tetragonal CuTl₃F₆ (I4/mmm, #139) / r²SCAN+U / formation enthalpy -1.9 eV/atom
monoclinic RhY₂Na₃O₆ (C2/m, #12) / DFT-r2SCAN / formation enthalpy -2.4 eV/atom
rhombohedral ScLiNa₂Cl₆ (R3, #146) / DFT-r2SCAN / formation enthalpy -2.2 eV/atom
tetragonal PuCe₄O₁₀ (I4/mmm, #139) / r²SCAN+U / formation enthalpy -3.7 eV/atom
Tl3NdPm2S6 (C2/m) / r²SCAN+rVV10 / formation enthalpy -1.7 eV/atom
C8H8Cl2CoN4 (I4122) / r²SCAN+rVV10 / formation enthalpy -0.1 eV/atom
monoclinic AmK₂Cl₆ (P2₁/c, #14) / r²SCAN+rVV10 / formation enthalpy -2.1 eV/atom
AgAlO2 (R3m) / DFT-r2SCAN / formation enthalpy -2.1 eV/atom
triclinic Nb₃RhS₆ (P-1, #2) / DFT-r2SCAN / formation enthalpy -1.1 eV/atom
Ti4Nb4Pt (Fmmm) / DFT-r2SCAN / formation enthalpy -0.2 eV/atom
tetragonal Ir₆MnMo (P4/mmm, #123) / DFT-r2SCAN / formation enthalpy -0.3 eV/atom
orthorhombic HgNaFrTe₂ (Cmme, #67) / r²SCAN+rVV10 / formation enthalpy -0.8 eV/atom